| formula | symmetry | case | theory | remark | result | experiment |
|---|---|---|---|---|---|---|
| Li2CuTlAs2 | R3m | at 10 GPa | DFT (PBEsol) | - | density of states within about 0.2 eV of the Fermi level 0.102 states/eV per atom | - |
| FePd | Pm-3m | - | DFT (PBE) | not the ground state | density of states within about 0.2 eV of the Fermi level 1.415 states/eV per atom; mean Fermi velocity 2.769 10⁵ m/s; spin polarisation near the Fermi level -84.65 %; elastic constant C11 118.7 GPa; elastic constant C12 176.6 GPa; elastic constant C44 65.37 GPa | - |
| SnZrSe4 | P-4m2 | pressurized to 2 GPa | DFT-LDA | - | density of states within about 0.2 eV of the Fermi level 0.193 states/eV per atom | - |
| simple cubic Bi | Pm-3m | - | WC | - | density of states within about 0.2 eV of the Fermi level 0.592 states/eV per atom; mean Fermi velocity 15.85 10⁵ m/s | - |
| ScBN2 | P-6m2 | - | r2SCAN+rVV10 | doubtful | density of states within about 0.2 eV of the Fermi level 0.219 states/eV per atom | - |
| TiSi | Cmmm | - | DFT (PBE) | - | density of states within about 0.2 eV of the Fermi level 0.570 states/eV per atom; shear modulus (Hill average) 45.79 GPa; Young's modulus (Hill average) 122.9 GPa | TiSi (Pnma): Young's modulus 214.84 GPa |
| HgZnS2 | R-3m | - | DFT (PBEsol) | - | density of states within about 0.2 eV of the Fermi level 0.306 states/eV per atom; mean Fermi velocity 4.232 10⁵ m/s | - |
| Au3Ag3Sn2 | Pmm2 | on the lattice of Ni3Ag3Sn2 | DFT (PBEsol) | - | density of states within about 0.2 eV of the Fermi level 0.240 states/eV per atom | - |
| SrHfH6 | R-3m | - | AM05 | - | density of states within about 0.2 eV of the Fermi level 0.058 states/eV per atom | - |
| AlGaNP | Pmm2 | biaxially strained by +2% in the (001) plane | DFT (PBEsol) | doubtful | density of states within about 0.2 eV of the Fermi level 0.024 states/eV per atom | - |
| Au2Li | P-3m1 | biaxially strained by +2.4% in the (0001) plane | DFT (PBEsol) | - | density of states within about 0.2 eV of the Fermi level 0.253 states/eV per atom; mean Fermi velocity 11.69 10⁵ m/s; mean in-plane stress, positive in tension 5.893 GPa | - |
| Ta | Im-3m | - | DFT-LDA | - | density of states within about 0.2 eV of the Fermi level 1.269 states/eV per atom; mean Fermi velocity 6.386 10⁵ m/s | - |
| AlNi3Fe3Sb | Amm2 | biaxially strained by -1.5% in the (001) plane | DFT (PBE) | - | density of states within about 0.2 eV of the Fermi level 0.750 states/eV per atom; spin polarisation near the Fermi level -23.70 %; largest spin moment on one atom 2.006 μB | - |
| ReSTe | R3m | - | r2SCAN+rVV10 | - | density of states within about 0.2 eV of the Fermi level 0.788 states/eV per atom; mean Fermi velocity 2.901 10⁵ m/s | - |
| TiGeSi | F222 | uniaxially strained by +3% along [100] | DFT (PBE) | - | density of states within about 0.2 eV of the Fermi level 0.346 states/eV per atom | - |
| MoHf2CN2 | P-3m1 | - | DFT-LDA | - | density of states within about 0.2 eV of the Fermi level 0.381 states/eV per atom | - |